Task: estimate the r²SCAN+rVV10//rev-vdW-DF2 result for the reaction MoO2(acac)2* → MoO(acac)2* + O* on Mo(321) (acac: acetylacetonate) (remark: the same calculation in rev-vdW-DF2 missed its lab check; the barrier may be far too high, as the path may not begin at the reactant's lowest pose).
Answer: activation barrier from the adsorbed reactant 1.66 eV and energy of the transition state relative to the gas-phase reactant -5.97 eV

Q: What does optB88-vdW//rev-vdW-DF2 give for the reaction COOH* → CO* + OH* on Al/Ni-terminated NiAl(110) (remark: the same calculation in rev-vdW-DF2 missed its lab check)?
A: The activation barrier from the adsorbed reactant is 0.50 eV.

Q: What does optB88-vdW//rev-vdW-DF2 give for CH2CNCH* → CHCNCH* + H* on Al/Ir-terminated IrAl(110) (remark: the same calculation in rev-vdW-DF2 missed its lab check)?
A: The activation barrier from the adsorbed reactant is 0.56 eV.

Q: What does rev-vdW-DF2 give for the reaction CH2OH* → CH2* + OH* on Ru(10-15) (remark: this method missed its lab check)?
A: The activation barrier from the adsorbed reactant is 0.55 eV.